Relaxed structures from a DFT study of N on O's site near the interface of amorphous SiO2 on amorphous InGaZnO4

They can include metastable forms and reference structures, such as a clean host or a free molecule. Learned potentials proposed many of the starting structures, and made any amorphous part.

A periodic cell (Ga40In40NO299Si70Zn40, charge +5), relaxed in HSE06:
490
Lattice="11 11 0 -11 11 0 0 0 26.3236" pbc="T T T"
O -4.172 4.538 -0.002
O -4.185 15.513 0.012
Si 9.309 10.037 0.117
Si -1.637 10.091 0.102
O -6.345 10.289 0.138
O 4.62 10.289 0.143
O -3.3 10.076 0.18
O 7.645 10.06 0.178
O -4.308 12.869 0.358
O 6.71 12.891 0.396
Zn 8.786 13.104 0.403
Zn 0.463 5.732 0.519
O 1.615 7.385 0.519
O 9.888 11.512 0.539
Zn -2.278 13.109 0.516
Zn 0.458 16.735 0.515
O 1.589 18.393 0.531
Ga 6.193 11.144 0.631
O -1.068 11.555 0.573
O -6.431 14.681 0.581
O 4.622 14.665 0.634
O 1.925 2.384 0.65
O -9.079 10.295 0.728
O 1.885 10.283 0.7
Ga -4.778 11.14 0.7
O 1.953 13.379 0.679
In 5.387 5.787 0.922
In -5.572 5.814 0.953
O -1.444 6.009 0.985
O -1.451 16.927 1.046
O 6.712 7.438 1.075
O -4.272 7.462 1.082
O -0.958 9.021 1.122
O -1.026 19.995 1.164
In 0.811 0.813 1.547
In 0.828 11.831 1.582
Zn 2.949 3.596 1.921
In -2.313 7.579 1.89
Ga 0.975 8.65 1.853
Zn 2.968 14.691 1.87
In -2.346 18.505 1.932
Ga 0.964 19.621 1.901
O -1.897 3.217 1.976
O -1.866 14.049 2.137
O 1.053 4.698 2.164
O 1.098 15.715 2.167
O 6.064 10.918 2.428
O -4.896 10.854 2.472
O 4.355 5.516 2.665
Zn -6.369 9.525 2.726
Zn 4.565 9.491 2.685
O 4.402 16.483 2.7
Ga -0.328 3.648 2.833
O -8.318 8.558 2.809
O 2.655 8.562 2.823
Ga -0.35 14.725 2.818
O -0.041 7.485 3.063
O 0.593 10.323 3.1
O -0.098 18.5 3.087
O 0.6 21.246 3.121
O 0.281 1.952 3.189
O 3.468 11.031 3.214
Zn 7.963 13.418 3.187
O -4.947 13.933 3.155
O 0.576 13.124 3.347
O -7.421 11.041 3.379
Zn -3.125 13.526 3.487
O 8.155 8.617 3.635
O 3.468 13.832 3.588
O -7.699 13.857 3.642
Zn 3.674 7.086 3.663
O -2.803 8.572 3.651
O 6.223 13.874 3.678
Zn 3.684 18.094 3.693
Zn 0.861 5.911 3.814
Zn -3.569 10.343 3.817
Zn 7.369 10.339 3.773
In 4.929 12.281 3.791
Ga -5.479 15.575 3.78
Ga 5.513 15.571 3.882
O -3.999 16.707 3.916
Zn 0.763 16.947 3.902
O -3.952 5.604 4.003
Ga -8.76 10.042 4.022
In -5.983 12.353 4.004
Ga 2.2 10.045 4.064
O -5.842 8.303 4.222
O 5.119 8.325 4.24
O -2.392 11.864 4.218
O 8.485 11.96 4.351
O -0.745 15.614 4.409
O -0.62 4.47 4.514
In -0.394 0.598 4.635
Ga 2.04 13.382 4.6
In -0.381 11.622 4.715
In -1.017 8.202 4.771
In -1.072 19.282 4.785
O 2.434 6.242 4.871
Zn -4.148 7.449 4.861
Zn 6.817 7.488 4.856
O 2.386 17.296 4.88
O 5.997 10.942 5.116
O -4.773 11.039 5.238
Ga -8.417 13.296 5.199
O 1.798 11.695 5.344
In -2.512 4.951 5.354
O -9.388 11.737 5.431
In -2.659 16.012 5.386
O -6.153 15.698 5.497
O 4.744 15.723 5.524
O -8.483 9.206 5.613
O 2.56 9.155 5.634
O -3.688 14.202 5.574
O -0.461 9.862 5.784
O 1.685 14.715 5.803
O -2.408 18.014 5.841
O -2.366 6.969 5.851
Zn -5.894 9.495 5.879
O -0.846 21.006 5.855
Zn 4.909 9.351 5.979
O -6.756 12.915 5.983
O 0.211 7.02 6.083
O 0.169 18.149 6.076
Ga 3.211 5.135 6.193
In 7.258 12.25 6.18
Ga 3.003 16.021 6.182
O 1.987 3.697 6.337
In -3.094 12.283 6.338
O -0.88 12.913 6.296
Zn -0.194 14.739 6.284
Ga 1.917 18.646 6.391
O -0.643 2.074 6.457
Ga 1.883 7.651 6.472
O 7.468 14.4 6.463
Zn 0.129 4.041 6.662
O -4.784 8.094 6.842
O 5.31 12.979 6.806
Ga -5.312 14.608 6.778
O 6.252 8.143 6.97
Ga 5.456 14.823 6.994
N -1.624 1.707 7.14
In -8.877 10.611 7.242
In 1.982 10.593 7.237
O -1.514 4.881 7.335
O -1.535 15.84 7.261
O 3.101 17.55 7.334
O 2.984 6.486 7.394
Ga -1.08 17.715 7.429
Ga -1.011 6.775 7.482
O -6.746 10.215 7.529
O 4.129 10.2 7.574
O -2.92 10.602 7.562
O -4.815 12.929 7.614
Zn -1.033 9.963 7.657
Ga -6.421 12.029 7.693
O 3.659 15.02 7.709
O -4.312 15.999 7.665
Zn -0.498 20.573 7.787
O -4.698 5.19 7.926
Zn -5.866 6.778 7.923
Ga -3.518 8.873 7.919
O 7.351 10.993 7.891
Ga 7.446 9.078 8.024
Ga 4.478 11.929 8.004
O -6.83 15.069 7.991
O 1.497 19.687 8.026
O 1.56 8.7 8.154
O -1.864 19.31 8.181
O -1.618 1.97 8.33
Zn 5.684 6.671 8.287
O -1.805 8.23 8.257
O -8.173 12.407 8.31
Zn -0.567 12.78 8.342
Ga -3.163 4.209 8.362
O 0.323 11.074 8.435
O 2.729 12.333 8.442
O -2.446 13.274 8.439
Ga 2.612 3.225 8.511
O -10.517 11.023 8.488
Ga -2.997 15.059 8.623
Ga 2.459 14.142 8.711
O 0.274 17.311 8.738
O 0.753 3.49 8.78
O 0.295 6.289 8.792
O 0.628 14.379 8.797
O 6.86 13.842 9.318
Zn 0.252 1.69 9.425
In 2.264 7.059 9.364
O 4.384 7.629 9.44
Ga -4.062 12.483 9.369
In 2.192 18.137 9.363
O -6.621 7.633 9.487
Ga 7.01 11.962 9.484
O -5.865 11.705 9.632
Ga -0.232 15.824 9.648
Ga -0.292 4.818 9.661
O -4.123 9.035 9.663
O 5.152 11.633 9.719
O 6.849 9.084 9.777
In -6.146 9.594 9.772
O -2.158 4.789 9.865
In 4.754 9.543 9.929
Zn -6.003 15.189 9.917
O -2.068 15.996 9.919
Zn 0.866 9.65 9.969
O -4.273 14.278 9.966
Zn 1.058 20.899 10.247
O -7.737 14.138 10.346
O 3.389 14.108 10.383
Zn 5.369 14.68 10.482
O -4.854 16.946 10.478
O 3.311 5.727 10.626
O 3.136 16.808 10.653
O -4.905 5.542 10.767
O -7.931 10.077 10.784
O 2.857 10.135 10.777
O -0.737 10.359 10.822
In -7.752 12.13 10.826
O -0.789 21.182 10.825
O -3.349 11.704 10.874
In -2.682 9.695 10.982
O 7.845 11.551 11.011
O -9.855 12.057 11.037
In 2.992 12.148 10.972
O 1.349 8.043 11.102
O 1.361 19.104 11.134
In 8.384 9.371 11.162
O 0.477 4.977 11.322
Ga -3.115 5.668 11.268
Ga -6.326 6.63 11.251
Ga 4.703 6.733 11.334
O 0.479 15.999 11.332
Ga -3.16 16.783 11.25
O -1.076 2.396 11.432
O -1.29 13.517 11.434
Zn 2.356 4.364 11.541
Zn 2.355 15.351 11.56
O -2.138 7.151 11.695
O -2.205 18.274 11.723
Ga -0.494 11.906 11.845
Ga -0.453 0.677 11.899
O 1.211 12.624 11.942
In -3.295 13.615 11.882
O 4.755 8.501 12.036
O 5.794 13.42 12.021
In 7.928 13.409 12.001
O -6.206 8.343 12.087
In 0.12 6.911 12.348
In 0.241 17.879 12.423
O -5.325 13.549 12.452
O -3.256 4.409 12.625
Zn -0.477 14.837 12.607
O -3.446 15.599 12.619
Zn -0.351 3.799 12.656
In -8.234 8.847 12.746
In 2.661 8.968 12.762
O -3.484 9.491 12.901
O -7.628 12.258 12.941
O 3.61 12.244 12.975
O 4.519 5.737 13.094
O 7.606 9.406 13.108
O 4.524 16.591 13.082
Si 5.164 12.566 13.325
O -1.159 11.037 13.386
O 2.202 17.823 13.436
O 2.372 4.311 13.494
O 2.179 6.965 13.458
Zn -2.514 7.852 13.543
O 9.977 10.927 13.473
O 5.932 11.153 13.509
Si -6.089 12.522 13.479
O 2.368 15.148 13.489
O -0.64 8.402 13.621
Ga -5.257 9.086 13.56
Ga 5.764 9.133 13.576
O -5.254 11.147 13.602
O -0.695 5.472 13.653
O -9.601 9.998 13.742
O 1.311 10.198 13.724
O -0.783 16.48 13.656
Zn -2.495 18.738 13.688
O -0.602 19.286 13.716
Zn -3.228 11.193 13.867
In -5.14 15.212 13.889
In 6.055 15.352 13.915
Si 3.102 16.559 13.938
Si 3.1 5.732 13.957
In 1.869 13.048 13.984
O 8.442 12.96 14.048
O 0.119 2.539 14.066
Si -0.222 9.891 14.109
Zn 7.873 11.094 14.1
O -2.849 13.07 14.076
O -0.188 13.625 14.103
Si -0.111 20.755 14.188
In 2.325 2.431 14.446
O 6.518 7.574 14.422
O -4.296 7.665 14.436
O 4.098 9.23 14.503
O 5.32 13.581 14.535
O -6.883 9.151 14.552
O -6.385 13.552 14.7
Si -1.267 2.431 14.96
Si -1.547 13.502 14.988
Si -1.142 5.407 15.205
Si -1.229 16.405 15.21
O -2.388 17.559 15.408
O -1.667 3.909 15.498
O 3.438 5.628 15.53
O -2.277 6.557 15.462
O 3.454 16.611 15.504
O -4.555 5.259 15.627
O -1.878 14.978 15.562
O -4.646 16.136 15.573
Si -4.044 17.593 15.645
Si -3.913 6.692 15.702
O -0.673 9.977 15.671
O -0.599 20.882 15.748
O 2.212 12.978 15.924
O 0.14 5.702 16.117
Si -6.904 9.669 16.11
Si 4.118 9.676 16.086
O 0.046 16.686 16.136
O -1.049 1.436 16.199
O 5.471 10.56 16.23
O -1.244 12.499 16.206
O 1.945 2.037 16.325
O -5.573 10.569 16.271
O 7.96 10.826 16.401
O 2.81 10.489 16.512
O -8.193 10.55 16.489
O -3.1 10.773 16.467
Si 9.596 10.933 16.666
Si -1.485 10.967 16.651
O 4.418 14.704 17.04
Si 3.619 16.09 17.032
Si 3.605 5.11 17.077
O 6.684 7.277 17.073
O -4.301 7.405 17.086
O 4.309 8.434 17.08
O -6.741 8.457 17.145
Si 2.515 11.98 17.12
O -6.641 14.7 17.109
Si 6.557 11.18 17.238
Si -4.478 11.174 17.271
Si -8.515 11.92 17.326
O -4.704 12.774 17.387
O 6.327 12.769 17.396
Si 0.596 5.527 17.646
O 2.115 15.941 17.629
Si 0.597 16.497 17.635
O 2.111 4.972 17.678
Si -5.703 7.48 17.907
Si 5.308 7.466 17.901
O 4.476 6.096 18.012
O 3.817 12.392 18.01
Si -6.031 13.507 17.995
Si 4.979 13.512 17.95
O 4.499 17.085 17.966
O 1.28 11.918 18.146
O -7.17 12.366 18.121
O -1.04 10.708 18.166
O 9.922 10.693 18.211
O 0.544 7.002 18.305
O 0.572 17.971 18.303
O -0.413 4.536 18.431
O -9.645 11.644 18.435
O -0.391 15.518 18.462
O -4.521 10.522 18.748
O 6.52 10.5 18.704
Si -0.046 11.686 19.004
Si -0.091 0.619 19.12
O -0.858 2.035 19.196
O -0.903 13.034 19.226
O 5.792 8.065 19.33
O -5.231 8.055 19.353
O -5.613 14.104 19.441
O 5.352 14.094 19.418
O 2.593 8.096 19.607
O 2.602 19.061 19.625
Si -0.647 3.546 19.685
Si 1.141 7.388 19.74
Si -0.659 14.539 19.715
Si 1.15 18.354 19.746
Si -5.125 9.586 19.916
Si 5.894 9.594 19.892
O -6.656 9.933 20.32
O 4.36 9.937 20.295
O 3.136 4.066 20.409
O 0.344 11.044 20.419
O 3.112 15.019 20.428
O 0.167 8.414 20.514
O 0.169 19.383 20.511
O 0.66 3.515 20.622
O -1.914 4.044 20.585
O 1.317 6.04 20.601
O -10.897 11.009 20.59
O -1.925 15.039 20.616
O 1.317 17.012 20.619
O 0.634 14.494 20.673
Si 4.689 14.848 20.666
Si -6.295 14.863 20.675
O 5.313 5.352 20.9
Si -7.672 8.81 20.866
Si 3.339 8.819 20.853
O 5.27 16.348 20.894
Si 1.765 4.573 21.064
Si 1.754 15.546 21.093
Si 0.637 9.748 21.312
O -4.292 9.763 21.283
O 6.72 9.776 21.264
Si 0.6 20.694 21.367
O 4.048 7.649 21.743
O -8.816 9.606 21.683
O 2.202 9.586 21.709
O -6.964 7.652 21.776
O -6.103 13.996 22.025
O 4.923 13.986 22.017
Si -6 6.396 22.091
Si 5.002 6.396 22.089
Si -2.204 3.991 22.167
Si -2.23 14.933 22.192
O -4.553 6.976 22.486
O 6.431 6.987 22.523
O -3.523 14.033 22.505
O 7.494 14.113 22.513
O 1.897 4.644 22.671
O -0.171 9.884 22.684
O 1.908 15.631 22.7
O -2.416 5.466 22.848
Si -4.257 10.385 22.789
Si 6.791 10.385 22.776
O -0.109 20.714 22.8
O -0.876 3.43 22.901
O -2.114 8.105 22.874
O -4.972 11.828 22.88
O 6.126 11.852 22.872
O -0.911 14.382 22.948
O -2.473 16.396 22.888
O -2.117 19.033 22.858
Si -4.945 13.425 22.98
Si 6.095 13.448 22.972
O 8.382 10.606 23.056
O -2.68 10.661 23.09
Si -3.117 6.888 23.173
Si -3.13 17.838 23.189
O 4.338 5.525 23.319
O 4.35 16.527 23.336
Si 9.448 9.457 23.402
Si -1.558 9.55 23.377
Si 2.901 4.984 23.865
O -4.889 9.416 23.905
O 6.142 9.45 23.914
Si 2.913 15.989 23.887
Si -0.48 3.42 24.46
O -5.277 13.886 24.508
O 5.742 13.875 24.512
Si -0.497 14.402 24.503
O 0.654 2.292 24.715
O 2.348 6.248 24.733
O 0.665 13.301 24.745
O 2.917 3.615 24.768
O -3.357 6.864 24.797
O 2.937 14.625 24.811
O 2.356 17.247 24.762
O -3.351 17.841 24.814
O 2.835 9 25.048
O -1.241 9.577 24.964
O -1.32 20.462 25
O -0.157 4.873 25.136
O -8.153 9 25.076
O -8.113 11.836 25.117
O 2.884 11.84 25.119
O -0.172 15.876 25.14
O -1.929 3.14 25.196
Si 2.155 2.297 25.35
O -1.914 14.115 25.285
Si 2.163 13.301 25.368
In -2.31 5.233 25.647
In 6.255 8.348 25.571
In -4.753 8.38 25.592
Si 2.78 7.49 25.672
In -2.327 16.204 25.677
Si 2.779 18.494 25.704
Si -7.915 10.401 25.896
Si 3.056 10.394 25.88
O 4.352 7.227 26.113
Si -5.126 14.185 26.08
Si 5.902 14.203 26.075
O -6.655 7.221 26.161

A periodic cell (Ga40In40NO299Si70Zn40, charge +4, net moment 1 μB), relaxed in HSE06:
490
Lattice="11 11 0 -11 11 0 0 0 26.3236" pbc="T T T"
O -4.188 4.552 0.019
O -4.203 15.525 0.007
Si 9.287 10.025 0.102
Si -1.653 10.121 0.105
O -6.357 10.328 0.119
O -3.315 10.096 0.183
O 7.62 10.068 0.154
O 4.587 10.309 0.169
Zn 8.762 13.078 0.329
O -4.325 12.886 0.37
O 6.686 12.901 0.368
Zn 0.489 5.76 0.468
O 1.617 7.42 0.502
O 9.876 11.505 0.481
Zn 0.459 16.765 0.538
O 1.906 2.375 0.627
Ga 6.174 11.158 0.622
O -1.09 11.587 0.582
Zn -2.302 13.142 0.557
O -6.452 14.699 0.579
O 4.602 14.69 0.639
O 1.605 18.415 0.56
O -9.08 10.308 0.726
O 1.849 10.311 0.688
Ga -4.799 11.154 0.706
O 1.947 13.403 0.69
In 5.367 5.799 0.916
In -5.571 5.84 0.985
O -1.41 6.025 0.99
O 6.718 7.429 1.057
O -4.23 7.457 1.08
O -0.961 9.05 1.113
O -1.451 16.938 1.073
O -1.054 20.006 1.167
In 0.777 0.815 1.528
In 0.808 11.87 1.591
Ga 0.97 8.69 1.834
O -1.917 3.233 1.858
Zn 2.901 3.601 1.913
In -2.273 7.587 1.922
Zn 2.964 14.715 1.895
In -2.354 18.52 1.946
Ga 0.997 19.655 1.937
O 1.085 4.718 2.085
O -1.873 14.085 2.168
O 1.096 15.744 2.186
O 6.066 10.943 2.418
O -4.911 10.861 2.477
Zn 4.556 9.54 2.647
Ga -0.356 3.703 2.71
O 4.365 5.555 2.671
O 4.398 16.525 2.725
O 2.644 8.613 2.801
Zn -6.388 9.549 2.779
O -8.304 8.604 2.854
Ga -0.36 14.771 2.852
O -0.046 7.536 3.043
O 0.259 2.011 3.125
O 0.588 10.369 3.104
Zn 7.949 13.487 3.116
O -0.078 18.528 3.102
O 0.594 21.282 3.11
O 3.473 11.08 3.207
O -4.946 13.966 3.154
O -7.417 11.071 3.427
O 0.572 13.166 3.362
Zn -3.119 13.585 3.547
Zn 3.664 7.133 3.629
O 8.141 8.633 3.631
O -7.698 13.889 3.639
O 3.467 13.864 3.609
O 6.205 13.933 3.603
O -2.786 8.608 3.659
Zn 3.674 18.128 3.746
Zn 0.813 5.921 3.785
Zn -3.563 10.373 3.814
Zn 7.392 10.381 3.757
In 4.95 12.32 3.786
Ga -5.482 15.605 3.786
Ga 5.529 15.622 3.901
Zn 0.779 16.978 3.928
O -3.934 5.644 4.007
In -5.971 12.384 4.01
O -4.003 16.734 3.952
Ga -8.793 10.119 4.072
Ga 2.204 10.091 4.053
O 5.11 8.371 4.188
O -2.386 11.888 4.227
O -0.678 4.606 4.302
O -5.833 8.322 4.26
O 8.452 12.023 4.261
O -0.754 15.67 4.438
In -0.428 0.731 4.629
Ga 2.039 13.416 4.616
In -0.376 11.658 4.723
O 2.408 6.283 4.821
Zn 6.805 7.532 4.835
In -0.989 8.243 4.777
In -1.065 19.314 4.784
Zn -4.121 7.466 4.875
O 2.382 17.322 4.924
O 6.015 10.989 5.117
O -4.763 11.065 5.243
Ga -8.419 13.316 5.193
In -2.459 4.973 5.34
O 1.81 11.723 5.348
O -9.384 11.75 5.396
O -6.176 15.71 5.5
O 4.768 15.754 5.549
In -2.69 16.064 5.462
O -8.57 9.234 5.649
O 2.595 9.192 5.616
O -3.675 14.214 5.563
O 10.005 10.1 5.745
O -2.33 7.006 5.845
O -0.423 9.9 5.795
O 1.684 14.744 5.823
Zn 4.887 9.414 5.919
Zn -5.85 9.501 5.903
O -2.402 18.072 5.865
O -6.746 12.965 5.993
Ga 3.15 5.144 6.098
O 0.257 7.086 6.092
O 0.177 18.267 6.146
In 7.337 12.26 6.189
Ga 3.019 16.038 6.205
O -0.724 2.185 6.28
O 1.968 3.717 6.308
In -3.081 12.298 6.348
O -0.862 12.95 6.302
Zn -0.2 14.79 6.3
O 7.454 14.447 6.406
Ga 1.94 7.684 6.465
Ga 1.929 18.687 6.499
Ga -5.354 14.587 6.777
Zn 0.121 3.876 6.868
O -4.758 8.07 6.869
O 6.164 8.119 6.899
O 5.396 12.98 6.883
Ga 5.507 14.834 6.996
N -1.647 1.679 7.095
In 1.993 10.615 7.235
O -1.474 4.925 7.306
O 3.142 6.517 7.329
In -8.93 10.622 7.26
O -1.527 15.904 7.296
O 3.109 17.541 7.375
Ga -0.977 6.782 7.461
O -6.742 10.216 7.507
Ga -1.068 17.814 7.473
O 4.142 10.21 7.567
O -2.902 10.597 7.551
O -4.809 12.919 7.609
O -4.337 15.994 7.626
Zn -1.015 9.972 7.662
Ga -6.422 12.023 7.691
O 3.682 15.006 7.706
Zn -0.96 20.991 7.683
Ga -3.481 8.861 7.924
O 7.404 10.922 7.903
O -4.639 5.101 8.034
Zn 5.349 6.621 8.014
Zn -5.764 6.714 7.99
Ga 7.333 8.99 8.024
Ga 4.496 11.931 8.021
O 1.616 8.7 8.146
O -6.811 15.056 8.051
O -1.911 19.398 8.182
O 1.676 19.735 8.198
O -1.671 2.267 8.273
Ga -3.04 4.037 8.34
O -1.763 8.232 8.269
O -8.176 12.394 8.306
Zn -0.555 12.796 8.341
O -10.625 11.07 8.389
O 0.339 11.08 8.449
O 2.743 12.336 8.441
O -2.442 13.285 8.421
Ga 2.644 3.208 8.581
Ga -3.017 15.074 8.619
Ga 2.47 14.146 8.707
O 0.792 3.495 8.813
O 0.349 6.282 8.774
O 0.638 14.4 8.793
O 0.271 17.358 8.778
Zn 0.055 1.708 9.397
In 2.261 7.064 9.373
O 4.372 7.594 9.445
Ga -4.059 12.466 9.36
O 6.918 13.782 9.437
In 2.253 18.097 9.406
O -6.55 7.584 9.52
Ga 7.026 11.892 9.487
O -5.867 11.692 9.617
Ga -0.241 15.845 9.639
Ga -0.264 4.838 9.672
O -4.114 9.036 9.654
In -6.157 9.577 9.711
O 5.16 11.598 9.736
O 6.796 9.039 9.785
O -2.115 4.773 9.858
In 4.727 9.515 9.942
O -2.079 15.98 9.934
Zn 0.876 9.662 9.981
O -4.249 14.254 9.968
Zn -5.972 15.163 9.965
Zn 1.014 20.758 10.054
O -7.715 14.111 10.398
O 3.401 14.097 10.382
Zn 5.387 14.678 10.46
O -4.9 16.839 10.594
O 3.253 5.736 10.657
O 3.174 16.777 10.696
O -0.794 21.107 10.741
O -4.883 5.522 10.812
O -7.928 10.031 10.761
O 2.844 10.133 10.782
O -0.737 10.347 10.829
In -7.802 12.08 10.807
O -3.347 11.687 10.865
O -9.886 12.014 10.927
In -2.682 9.679 10.983
O 7.857 11.481 11.024
In 3.01 12.144 10.982
O 1.337 8.046 11.114
In 8.386 9.292 11.115
Ga -3.084 5.648 11.244
O 1.369 19.068 11.157
O 0.478 4.965 11.34
Ga -6.293 6.612 11.297
Ga 4.679 6.704 11.349
O 0.485 15.972 11.33
Ga -3.182 16.734 11.279
O -1.064 2.344 11.377
O -1.288 13.488 11.439
Zn 2.354 4.34 11.571
Zn 2.358 15.322 11.573
O -2.127 7.143 11.691
O -2.228 18.23 11.726
Ga -0.445 0.598 11.815
Ga -0.485 11.886 11.857
In 7.926 13.405 11.89
In -3.294 13.583 11.885
O 4.727 8.479 12.044
O 1.221 12.607 11.951
O 5.796 13.423 12.048
O -6.207 8.319 12.118
In 0.124 6.896 12.362
In 0.276 17.841 12.444
O -5.328 13.536 12.45
Zn -0.389 3.767 12.628
O -3.2 4.379 12.604
Zn -0.488 14.817 12.599
In -8.239 8.845 12.715
O -3.411 15.55 12.664
In 2.652 8.951 12.775
O -3.488 9.478 12.903
O -7.646 12.241 12.928
O 3.616 12.233 12.99
O 4.5 5.72 13.122
O 7.595 9.364 13.067
O 4.552 16.562 13.113
Si 5.174 12.549 13.341
O 9.986 10.886 13.407
O -1.157 11.019 13.396
O 2.227 17.803 13.446
O 2.357 4.299 13.523
O 2.164 6.954 13.479
Zn -2.518 7.838 13.538
O 5.93 11.124 13.495
Si -6.106 12.507 13.466
O 2.384 15.13 13.504
O -0.699 5.449 13.647
O -0.644 8.384 13.637
Ga -5.264 9.074 13.569
Ga 5.759 9.115 13.573
O -5.265 11.135 13.597
O 1.308 10.18 13.742
O -0.77 16.453 13.663
Zn -2.496 18.715 13.68
O -0.602 19.256 13.704
O -9.596 9.974 13.755
Zn 7.901 11.085 13.949
Zn -3.237 11.174 13.865
In -5.146 15.194 13.888
In 6.1 15.3 13.889
O 0.112 2.525 14.044
Si 3.084 5.72 13.98
O 8.448 12.944 13.984
In 1.873 13.04 13.991
Si 3.124 16.54 13.952
Si -0.225 9.873 14.121
O -2.849 13.04 14.088
O -0.188 13.608 14.105
Si -0.115 20.73 14.165
In 2.305 2.405 14.441
O 6.515 7.57 14.44
O -4.285 7.665 14.455
O 4.096 9.218 14.512
O -6.886 9.143 14.562
O 5.34 13.55 14.56
O -6.403 13.533 14.692
Si -1.282 2.408 14.924
Si -1.546 13.48 14.991
Si -1.147 5.377 15.197
Si -1.232 16.381 15.211
O -2.392 17.535 15.402
O -1.683 3.881 15.479
O -2.274 6.53 15.471
O 3.444 16.606 15.524
O -4.555 5.236 15.601
O 3.422 5.636 15.555
O -1.88 14.955 15.568
O -4.658 16.123 15.574
Si -4.047 17.577 15.65
Si -3.911 6.666 15.701
O -0.679 9.958 15.684
O -0.634 20.868 15.712
O 2.207 12.957 15.933
O 0.142 5.666 16.105
Si -6.903 9.657 16.114
Si 4.12 9.667 16.092
O 0.038 16.666 16.145
O -1.064 1.416 16.165
O 5.456 10.572 16.237
O -1.238 12.482 16.214
O 1.939 2.015 16.325
O -5.579 10.569 16.278
O 7.947 10.811 16.429
O -8.195 10.529 16.507
O 2.805 10.466 16.529
O -3.104 10.765 16.48
Si 9.578 10.919 16.647
Si -1.489 10.953 16.66
Si 3.611 16.083 17.047
Si 3.599 5.109 17.092
O 6.694 7.247 17.088
O -4.297 7.36 17.097
O 4.328 8.425 17.085
Si 2.515 11.96 17.128
O -6.648 14.697 17.113
O 4.404 14.694 17.051
O -6.726 8.445 17.15
Si 6.551 11.18 17.243
Si -4.483 11.171 17.276
Si -8.513 11.906 17.329
O -4.703 12.774 17.393
O 6.323 12.769 17.414
Si 0.589 5.515 17.638
O 2.106 15.936 17.648
Si 0.587 16.487 17.643
O 2.106 4.969 17.7
Si -5.698 7.462 17.913
Si 5.318 7.454 17.911
O 4.475 6.089 18.03
O 3.812 12.381 18.021
Si -6.034 13.504 17.996
Si 4.97 13.505 17.96
O 4.491 17.074 17.985
O -7.167 12.358 18.119
O -1.045 10.695 18.176
O 9.945 10.675 18.184
O 1.28 11.898 18.157
O 0.521 6.994 18.29
O 0.551 17.964 18.304
O -0.423 4.525 18.418
O -9.63 11.636 18.454
O -0.398 15.509 18.477
O 6.5 10.501 18.712
O -4.529 10.521 18.754
Si -0.048 11.672 19.009
Si -0.09 0.606 19.105
O -0.858 2.021 19.17
O -0.899 13.024 19.229
O 5.797 8.06 19.34
O -5.227 8.048 19.358
O -5.624 14.098 19.445
O 5.332 14.096 19.428
O 2.57 8.088 19.593
O 2.58 19.056 19.622
Si -0.655 3.53 19.666
Si 1.117 7.382 19.725
Si -0.663 14.526 19.726
Si 1.127 18.353 19.745
Si -5.137 9.58 19.916
Si 5.879 9.594 19.896
O -6.672 9.925 20.306
O 4.339 9.923 20.288
O 3.129 4.073 20.418
O 0.336 11.037 20.429
O 3.097 15.038 20.445
O 0.147 8.409 20.505
O 0.148 19.384 20.509
O 0.651 3.508 20.607
O -1.934 4.018 20.55
O 1.293 6.034 20.587
O -10.919 11.006 20.584
O -1.938 15.009 20.621
O 1.287 17.014 20.624
O 0.625 14.492 20.693
Si -6.302 14.858 20.68
Si 4.674 14.855 20.675
Si 3.321 8.803 20.841
O 5.318 5.342 20.905
Si -7.691 8.808 20.859
O 5.267 16.35 20.905
Si 1.747 4.572 21.058
Si 1.736 15.555 21.109
Si 0.624 9.735 21.313
O -4.314 9.763 21.288
O 6.693 9.794 21.273
Si 0.581 20.695 21.363
O 4.028 7.631 21.727
O -8.833 9.607 21.675
O 2.188 9.565 21.706
O -6.982 7.652 21.77
O -6.115 13.988 22.028
O 4.901 13.987 22.022
Si -2.222 4.002 22.133
Si -6.011 6.403 22.097
Si 4.99 6.389 22.086
Si -2.245 14.925 22.197
O -4.573 6.993 22.5
O 6.408 6.994 22.535
O -3.536 14.025 22.52
O 7.475 14.132 22.5
O 1.872 4.656 22.665
O -0.175 9.873 22.689
O 1.888 15.658 22.715
O -2.424 5.492 22.763
Si -4.263 10.387 22.792
Si 6.774 10.398 22.785
O -2.139 19.035 22.825
O -0.126 20.715 22.798
O -0.89 3.45 22.867
O -2.134 8.122 22.879
O -4.991 11.824 22.891
O 6.121 11.871 22.897
O -2.493 16.4 22.851
Si -4.961 13.422 22.991
Si 6.082 13.469 22.978
O -0.929 14.392 22.971
O 8.367 10.607 23.061
O -2.683 10.681 23.064
Si -3.124 6.89 23.162
Si -3.141 17.836 23.174
O 4.32 5.519 23.311
O 4.335 16.538 23.34
Si 9.428 9.448 23.393
Si -1.572 9.565 23.376
Si 2.88 4.992 23.859
O -4.869 9.415 23.918
O 6.118 9.463 23.918
Si 2.9 16.007 23.901
Si -0.501 3.442 24.427
O -5.298 13.887 24.514
O 5.728 13.92 24.51
Si -0.513 14.423 24.525
O 0.629 2.311 24.687
O 2.339 6.265 24.725
O 2.894 3.623 24.759
O -3.346 6.839 24.786
O 0.65 13.322 24.763
O 2.926 14.639 24.814
O 2.357 17.261 24.789
O -3.341 17.842 24.802
O 2.829 9.028 25.038
O -1.264 9.613 24.963
O -1.351 20.418 24.991
O -0.176 4.891 25.109
O -8.155 9.008 25.076
O -8.145 11.839 25.086
O 2.872 11.863 25.122
O -1.955 3.161 25.151
O -0.184 15.899 25.157
Si 2.128 2.3 25.33
O -1.926 14.136 25.313
Si 2.151 13.322 25.381
In 6.269 8.348 25.563
In -4.717 8.378 25.602
In -2.318 5.229 25.692
Si 2.78 7.514 25.657
In -2.335 16.222 25.71
Si 2.789 18.512 25.724
Si -7.925 10.418 25.887
Si 3.035 10.416 25.883
O 4.352 7.245 26.092
Si -5.146 14.196 26.086
Si 5.88 14.227 26.079
O -6.642 7.244 26.175
